DFT results

formula  space group  system  theory  remark  density of states within about 0.4 eV of the Fermi energy [states/eV per atom]
Au2Ag3Zn6  C2/m  -  r2SCAN+SOC  doubtful  0.290
Hf2Cr3Mn  R-3m  neutral chromium vacancy defect (Vac_Cr), 24-atom host supercell  r2SCAN+rVV10  -  0.859
BaAg3Sn  I4mm  -  r²SCAN  -  0.400
PtPdV6Si3Ge  Pm  -  HISS  -  0.371